Calculated properties

| Crystal | Symmetry | Case | Theory | Remark | Result |
|---|---|---|---|---|---|
| cristobalite-type boron arsenate | - | B_As[0], 30-atom cell | DFT (LDA) | - | total magnetic moment per cell 2 Bohr magnetons; max. atomic spin moment ms 0.415 Bohr magnetons |
| orthorhombic strontium hafnate | Pnma | Ta_Hf, 1 in 8 | DFT-r2SCAN | doubtful: the moment doesn't fit the electron count, so bands are partly filled on this k-mesh | total magnetic moment per cell 0.630 Bohr magnetons; max. atomic spin moment ms 0.175 Bohr magnetons |
| trigonal Cd₆SSe₃Te₂ | P3m1 | P_Te (site 2 of 2), 1 in 6 | AM05 | doubtful | total magnetic moment per cell 0.008 Bohr magnetons; max. atomic spin moment ms 0.002 Bohr magnetons |
| monoclinic Lu₂TaNbO₈ | P2 | V_Lu[0] (site 1 of 2), 24-atom cell | revPBE | - | total magnetic moment per cell 3.001 Bohr magnetons; max. atomic spin moment ms 0.432 Bohr magnetons |
| monoclinic HgAlInS₂Se₂ | C2 | Ag_Hg, 1 in 5 | DFT-r2SCAN | - | total magnetic moment per cell 1 Bohr magnetons; max. atomic spin moment ms 0.175 Bohr magnetons |
| trigonal manganese(II) selenide | P3̄m1 | Oᵢ[0], 36-atom cell | revTPSS | - | total magnetic moment per cell 0.073 Bohr magnetons; max. atomic spin moment ms 4.014 Bohr magnetons |
| rhombohedral Mg₂SnGeO₆ | R3 | Sb_Sn, 1 in 4 | DFT-PBE | - | total magnetic moment per cell 0.926 Bohr magnetons; max. atomic spin moment ms 0.130 Bohr magnetons |
| CaCH2O3Cl | C2/m | Te substituting for Cl, 1 in 4 | r2SCAN+rVV10 | - | total magnetic moment per cell 1 Bohr magnetons; max. atomic spin moment ms 0.463 Bohr magnetons |
| orthorhombic SnSi₃O₈ | Immm | V_Si[0] (site 1 of 2), 36-atom cell | BLYP+D3 | - | total magnetic moment per cell 3.934 Bohr magnetons; max. atomic spin moment ms 0.550 Bohr magnetons |
| BaSrTi2O6 | R3m | Fe substituting for Ti (site 2 of 2), 1 in 8 | DFT-PBEsol | doubtful | total magnetic moment per cell 3.926 Bohr magnetons |
| alpha-CsCl | Pm-3m | neutral F interstitial, 32-atom cell | DFT-PBE | - | total magnetic moment per cell 1 Bohr magnetons; max. atomic spin moment ms 0.360 Bohr magnetons |
| Mg2SiO4 | Pbam | neutral Si vacancy, 28-atom cell | DFT-PBEsol | doubtful: the moment doesn't fit the electron count, so bands are partly filled on this k-mesh | total magnetic moment per cell 1.832 Bohr magnetons; max. atomic spin moment ms 0.385 Bohr magnetons |
| monoclinic GeSi₅N₈ | Pm | V_Si[0] (site 3 of 5), 28-atom cell | DFT (LDA) | doubtful: the moment doesn't fit the electron count, so bands are partly filled on this k-mesh | total magnetic moment per cell 3.854 Bohr magnetons; max. atomic spin moment ms 0.930 Bohr magnetons |
| cubic SrCaOsH₆ | F4̄3m | Co_Os, 1 in 4 | DFT-r2SCAN | - | total magnetic moment per cell 1 Bohr magnetons; max. atomic spin moment ms 0.636 Bohr magnetons |
| TiSn3O8 | Cmmm | neutral Sn vacancy (site 2 of 2), 24-atom cell | B3LYP | doubtful | total magnetic moment per cell 4 Bohr magnetons; max. atomic spin moment ms 0.607 Bohr magnetons |
| rhombohedral strontium stannate | R3̄ | In_Sn, 1 in 6 | revTPSS | - | total magnetic moment per cell 1 Bohr magnetons; max. atomic spin moment ms 0.140 Bohr magnetons |
| trigonal Hf₂N₂S | P3̄m1 | C_N, 16.7% C | DFT-PBE | doubtful | total magnetic moment per cell 0.139 Bohr magnetons; max. atomic spin moment ms 0.036 Bohr magnetons |
| GeSi2N4 | Pm | neutral Si vacancy (site 3 of 4), 28-atom cell | PBE+D3(BJ) | doubtful: the moment doesn't fit the electron count, so bands are partly filled on this k-mesh | total magnetic moment per cell 2.561 Bohr magnetons; max. atomic spin moment ms 0.636 Bohr magnetons |
| trigonal PbZnSSe | P3m1 | Bi_Pb (4-fold site), 1 in 8 | DFT (LDA) | doubtful: the moment doesn't fit the electron count, so bands are partly filled on this k-mesh | total magnetic moment per cell 0.554 Bohr magnetons; max. atomic spin moment ms 0.081 Bohr magnetons |
| t-zirconium dioxide | - | V_Zr[0], 24-atom cell | DFT (LDA) | - | total magnetic moment per cell 4 Bohr magnetons; max. atomic spin moment ms 0.653 Bohr magnetons |
| rhombohedral InFe₃O₆ | R3 | V_O[0] (site 2 of 2), 40-atom cell | PBE+U | - | total magnetic moment per cell 20 Bohr magnetons; max. atomic spin moment ms 4.168 Bohr magnetons |
| hexagonal SrIn₂As₂ | P6₃/mmc | Pb_As, 1 in 12 | PBEsol+D3 | doubtful | total magnetic moment per cell 0.333 Bohr magnetons; max. atomic spin moment ms 0.025 Bohr magnetons |
| Na3Cr3GeO8 | P2/m | neutral H interstitial, 30-atom cell | DFT-PBEsol | - | total magnetic moment per cell 5 Bohr magnetons; max. atomic spin moment ms 2.608 Bohr magnetons |
| Al3As2Sb | I-4m2 | Ge substituting for Al (next to 4 As), 1 in 15 | LAK | doubtful | total magnetic moment per cell 1 Bohr magnetons |
| triclinic Mg₄SnGeSi₂N₈ | P1 | Mg_Si[0] (site 2 of 2), 32-atom cell | DFT (LDA) | - | total magnetic moment per cell 0.000 Bohr magnetons; max. atomic spin moment ms 0.000 Bohr magnetons |
| GeCrTe3 | - | V substituting for Cr in a sheet, 16.7% V | DFT-PBE | - | total magnetic moment per cell 17 Bohr magnetons; max. atomic spin moment ms 3.071 Bohr magnetons |
| orthorhombic SnSiO₄ | Cmmm | N_O (3-fold site), 1 in 16 | DFT-PBEsol | - | total magnetic moment per cell 1 Bohr magnetons |
| triclinic Ga₃Al₂As₅ | P1 | V_As[0] (site 3 of 5), 30-atom cell | DFT-HSE06 | doubtful | total magnetic moment per cell 0.500 Bohr magnetons; max. atomic spin moment ms 0.043 Bohr magnetons |
| wurtzite indium(III) phosphide | P6₃mc | Pb_In, 1 in 18 | PBE+D3(BJ) | doubtful | total magnetic moment per cell 0.159 Bohr magnetons; max. atomic spin moment ms 0.028 Bohr magnetons |
| hexagonal In₂GaAlO₆ | P6̄m2 | Zn_Al, 1 in 4 | DFT-PBEsol | - | total magnetic moment per cell 0.998 Bohr magnetons; max. atomic spin moment ms 0.107 Bohr magnetons |
| orthorhombic PbClI | Pnma | Se_Cl, 1 in 8 | DFT-PBE | - | total magnetic moment per cell 0.997 Bohr magnetons; max. atomic spin moment ms 0.319 Bohr magnetons |
| monoclinic SnSi₂O₆ | C2 | V_Sn[0], 36-atom cell | PW91 | - | total magnetic moment per cell 4 Bohr magnetons; max. atomic spin moment ms 0.483 Bohr magnetons |